Calculated properties

When the reaction H* → H(g) (desorption of a radical) at a surface C atom on H-covered diamond(110) (1.07 nm² cell) is calculated with r2SCAN+rVV10, the length of the C-H bond before it breaks is 1.09 Å.